Computed values

r2SCAN run on Cl diffusion along the Σ13 (431)[-111] symmetric tilt grain boundary in fcc Cu (remark: this method missed its lab check; may depend on the cell's width) finished: barrier to chlorine migration by an interstitial or interstitialcy mechanism along [-111] = 1.45 eV